Calculated properties

Co + Tl system (two neutral atoms in free space), screened-to-unscreened ratio of the internuclear potential, for the lowest state found by scalar-relativistic r²SCAN (remark: not checked against measurements; r2SCAN's free Co atom has a configuration that isn't the lowest in CCSD(T); lacks spin-orbit coupling, which matters here) -> screening function at r = 1.6 Å 0.000636, screening function at r = 1.8 Å 0.000231, screening function at r = 2 Å 2.4e-05, screening function at r = 2.2 Å -8.74e-05, screening function at r = 2.4 Å -0.000143
SrF2(111) surface, ligand transfer F* + Al(CH3)3 → CH3* + AlF(CH3)2, which hands CH3 to a top Sr atom (originally bonded to 7 F), surface area of 1.29 nm² per cell by RPBE//r²SCAN+rVV10 (remark: not checked against measurements) -> binding energy of the reactant on the surface before reaction (negative if bound) -0.51 eV
amorphous In-Ga-O with In:Ga = 1:1, O atom (bonded to 3 In and 1 Ga at 1.87 to 2.52 Å), undefected host, quenched structure no. 2 by r²SCAN (remark: such values missed their lab check; a learned potential made the glass; the sign means little, as η is near 1) -> ¹⁷O C_Q 2.57 MHz, electric field gradient asymmetry parameter 0.93
SnClBr2⁺ + Cl + 2e⁻ channel in electron ionization of gaseous SnCl2Br2 by CCSD(T)//ωB97X-D3(BJ) (remark: not checked against measurements) -> minimum energy thermochemically required for the reaction at 0 K 11.88 eV
fluorine interstitial (F_i) in a-In-Ga-Zn-O with In:Ga:Zn = 2:1:1, fluoride-type F with two Zn nearest neighbors (1.96, 2.03 Å), defect in the -1 state by r²SCAN (remark: a learned potential made the glass) -> highest harmonic vibrational frequency of the defect atoms (host fixed) 357 cm⁻¹, net atomic charge of that F from Bader analysis -0.78 e
unsupported 6-cation-layer (100) slab cleaved from ferroelectric o-HfO2 (Pca21), polarization axis c, -3% applied biaxial strain, adsorbate-free by r²SCAN+rVV10 (remark: not checked against measurements) -> mean nearest-neighbor cation–anion distance in cation layer 1 from the surface (two-face average) 2.027 Å, mean nearest-neighbor cation–anion distance in cation layer 2 from the surface (two-face average) 2.093 Å, mean nearest-neighbor cation–anion distance in cation layer 3 from the surface (two-face average) 2.106 Å
bare TiN(100) surface, reaction HfCpCl3 → Hf(C5H5)Cl2* + Cl* (HfCpCl3 = trichloro(cyclopentadienyl)hafnium), A = 1.16 nm² per cell by RPBE//r²SCAN+rVV10 (remark: not checked against measurements) -> reaction energy with the products still adsorbed, referenced to the separated reactants -0.15 eV
monoclinic ZnGaInO4 (P2/m), Al incorporated on the Ga sublattice neighboring Si incorporated on the Ga sublattice, Ga and Zn ordered in rows, charge +1, C1 but nearly Cs symmetry, atom: the defect's Al, with 4 O as neighbours by r²SCAN -> single-atom spring constant k_max along the stiffest direction with all other atoms clamped 30.3 eV/Å², intermediate principal value of the onsite force-constant tensor Φ_ii (all other atoms clamped) 25.5 eV/Å², on-site IFC (softest axis, other atoms fixed) 17.9 eV/Å²